compound	case	method	remark	sublimation entropy ΔS_sub at 298 K and 1 bar [J/(mol K)]
sublimation of HgI2	layered form in space group P42/nmc, primitive cell containing 8 formula units	rev-vdW-DF2	this method missed its lab check on differences between like compounds; probably too high, as the crystal has no thermal expansion or disorder	153
solid Ga(CH2SiMe3)3 (CH2SiMe3 has SMILES C[Si](C)(C)[CH2-])	molecular crystal, space group P-1, 2 formula units per primitive cell, hypothetical packing copied from the In analogue	rev-vdW-DF2	this method missed its lab check on differences between like compounds; probably too high, as the crystal has no thermal expansion or disorder	278